Calculated properties

Formula & Symmetry & Method & Result \\
\hline
ZrTiMn$_{2}$Cu$_{8}$Ga$_{4}$ & I4/mmm & PET-OMat-S (machine-learned potential) & softest optical mode frequency at q = 0 (negative if unstable) 45.73 cm⁻¹ \\
C$_{4}$Br$_{2}$F$_{6}$Te & C2/c & r2SCAN+D4 & softest optical mode frequency at q = 0 (negative if unstable) 21.17 cm⁻¹; ⟨ε$_{∞}$⟩ 2.955; direction-averaged n(0) 1.719 \\